DFT results

a-La2Hf2O7, reaction La-O + NH3 → La-NH2 + H-O of one molecule with one La-O bond, at one 2.55 Å bond picked as typical, with the attacked La bonded to 8 O, and the leaving O to 1 Hf and 3 La at angles of 101°, 111° and 115° to the bond, in the product / r2SCAN+rVV10 (remark: a learned potential made the glass; other bonds change too; the attacked bond doesn't fully break) / Bader charge of the attacked La: 2.17 e / Bader charge of the leaving O: -1.35 e / Bader charge of the molecule's N: -1.53 e / Bader charge of the transferred H: 0.59 e